With r²SCAN+rVV10, we obtain for a single Pt adatom on Ag(110) (remark: the adatom is metastable, as it's lower once it enters or rearranges the surface) a shortest distance to an Ag atom at the most stable adsorption site of 2.62 Å, a vertical distance above the outermost atom of the clean surface, at the minimum-energy site of 1.09 Å, a Bader charge q in the most favorable site of -0.50 e and an abs(μ_spin) on the adatom (Hirshfeld, lowest site) of 0.00 μ_B.